Calculated properties

Ti2C (space group Cmcm), on the lattice of Ti2O by r2SCAN -> electron-phonon coupling constant λ 0.335, electrons' mean free path at 300 K 6.184 nm
cubic ordered Mg0.5Cd0.5Ag (space group No. 225) by PBEsol -> electron-phonon coupling constant λ 0.278, electrons' mean free path at 300 K 21.61 nm
cubic HfAgCuIn (space group No. 216) by PBEsol (remark: doubtful: two programs disagree under PBEsol) -> electron-phonon coupling constant λ 0.334
cubic LaScAl2 (space group No. 225), on the lattice of LaScZn2 by r2SCAN -> electron-phonon coupling constant λ 0.289, electrons' mean free path at 300 K 7.649 nm
ZrPd2 (space group Fddd) by r2SCAN -> electron-phonon coupling constant λ 0.167, electrons' mean free path at 300 K 17.09 nm
cubic TiTa2Mo (space group No. 225), on the lattice of TiV2Mo by PBEsol -> electron-phonon coupling constant λ 0.771, electrons' mean free path at 300 K 4.034 nm
orthorhombic NbMoN (space group No. 31) by r2SCAN -> electron-phonon coupling constant λ 1.035, electrons' mean free path at 300 K 2.133 nm
monoclinic Ag3Al5 (space group No. 10) by r2SCAN -> electron-phonon coupling constant λ 0.392, electrons' mean free path at 300 K 13.56 nm
hexagonal La2AuSi3 (space group No. 187) by PBEsol (remark: doubtful) -> electron-phonon coupling constant λ 0.691
PdAu3 (space group Pmm2) by r2SCAN -> electron-phonon coupling constant λ 0.142, electrons' mean free path at 300 K 33.16 nm
monoclinic AuAg3In2 (space group No. 6) by r2SCAN -> electron-phonon coupling constant λ 0.431, electrons' mean free path at 300 K 11.55 nm
tetragonal yttrium nickel borocarbide (space group No. 139), +1.2% biaxial strain in the (100) plane by PBEsol -> electron-phonon coupling constant λ 0.676, electrons' mean free path at 300 K 3.890 nm